DFT results

Formula	Symmetry	Functional	Remark	Bulk over shear modulus	Longitudinal sound speed [km/s]	Transverse sound speed [km/s]	Mean sound speed [km/s]	Debye temperature [K]	Minimum lattice thermal conductivity [W/(m K)]
Ag₄In₃Sn	Pmm2, no. 25	r²SCAN	metallic, and in good metals electrons carry most of the heat	4.19	3.15	1.34	1.52	163	0.42
KBaBi	P63/mmc	r2SCAN+rVV10	-	1.71	2.80	1.61	1.78	155	0.29
TiCrC	P6̄2m, no. 189	r²SCAN	metallic, and in good metals electrons carry most of the heat	1.34	9.13	5.59	6.17	848	2.4
CoIr₃	Pmm2, no. 25	r²SCAN	metallic, and in good metals electrons carry most of the heat	2.13	5.22	2.81	3.13	391	1.1
VMnAs	P4/nmm, no. 129	r²SCAN	metallic, and in good metals electrons carry most of the heat	2.36	5.11	2.66	2.98	360	0.96
LaFeCoSi2	I-4m2	r²SCAN	metallic, and in good metals electrons carry most of the heat	1.18	5.57	3.52	3.87	453	1.1
Mg5Ag4Au	P4/mmm	r²SCAN	metallic, and in good metals electrons carry most of the heat	2.37	4.10	2.13	2.38	271	0.68
La₅Pb₃	P6₃/mcm, no. 193	r²SCAN	metallic, and in good metals electrons carry most of the heat	1.87	3.22	1.80	2.00	181	0.35